Calculated properties

With r²SCAN+U, we obtain for Mn3Ti5O12 (space group P1) a density of 4.58 g/cm³ and an energy above competing phases of 31 meV/atom.

Calculations on ZrMgS2 (space group #156) with r²SCAN yield a shear modulus of 72 GPa and a Young's modulus of 178 GPa.

Calculations on Ir3Mn3Ge2B (space group #189) (double counting: fixed, kelvin: 600) with PBEsol+DMFT at 600 K with a fixed double counting, paramagnetic yield a paramagnet's gap by DMFT of 0.0 eV, a paramagnet's largest lasting local moment along one axis by DMFT of 3.5 μB and a largest instantaneous local moment along one axis by DMFT of 3.63 μB.

With HSE06, we obtain for PbSbO2Cl (space group #63) a calculated band gap of 2.8 eV.